Computed values

clean TaC(100) surface with an adsorbed Mg_2 cluster, lowest-lying isomer found, unreacted with the support; RPBE (remark: the same calculation in r2SCAN+rVV10 missed its lab check); binding energy per atom relative to isolated adatoms (positive = bound): 0.32 eV; energy cost of splitting off one atom as an isolated adatom: 0.63 eV; formation energy per atom relative to the bulk metal: 0.36 eV; mean adsorption energy per atom relative to free atoms (positive = exothermic): 0.98 eV